Simulation summary

The (110) facet of B2 RuSi (10.4 Å film) was studied in DFT-PBE, where its nearest-neighbor distance averaged over all atoms equals 2.493 angstrom, its extent of the slab's atomic coordinates along the surface normal equals 8.365 angstrom and its separation of the closest pair of atoms equals 2.446 angstrom.